Simulation summary

We ran r2SCAN+rVV10 on the reaction O-H* + MoO2Cl2 → O-MoOCl2(OH)* at a full inhibitor layer of aniline (bound by aniline + OH* → C6H6N* + H2O; 3.9 per nm²), less one molecule per cell, on amorphous Ta2O5 with 4.7 OH per nm² (1.27 nm² cell) (remark: an unconfirmed saddle; one patch of a glass that a learned potential made; the slab has a lower form) and found that its Bader charge on the reacting H atom in the transition state is 0.62 e and its Bader charge on the reacting Mo atom in the transition state is 2.50 e.
When a single gas-phase pair of neutral Re and Au atoms (lowest state found, V(r)/(Z_1Z_2e²/4πε_0r)) is calculated with scalar-relativistic r2SCAN (remark: not checked against measurements; lacks spin-orbit coupling, which matters here), the screening function at an interatomic distance of 1.1 Å is 0.00254, the screening function at an interatomic distance of 1.2 Å is 0.00174, the screening function at an interatomic distance of 1.3 Å is 0.00119, the screening function at an interatomic distance of 1.4 Å is 0.000817, the screening function at an interatomic distance of 1.5 Å is 0.000557 and the screening function at an interatomic distance of 1.6 Å is 0.000369.
We ran ωB97M-V//PBE0-D3(BJ) on the gas-phase reaction GeCl3(NEtMe) → GeHCl3 + MeN=CHMe (remark: not checked against measurements) and found that its ΔH(298 K) of reaction is 98.1 kJ mol⁻¹, its ΔG_r at 298 K and 1 bar is 49 kJ mol⁻¹, its ΔG_r at 500 K and 1 bar is 13 kJ mol⁻¹ and its ΔG_r at 700 K and 1 bar is -23 kJ mol⁻¹.
We ran DD-PBE0 on HSE06 geometries on a vacancy of Al in α-Al2O3 (R-3c) (charge -2, spin 1/2, about C1 symmetry, nucleus: Al with 6 O at 1.86 to 1.94 Å, 1.89 Å from the atom with the most spin) and found that its ²⁷Al C_Q is -3.75 MHz and its spin density integrated over the atom's Voronoi cell is -0.005 electrons.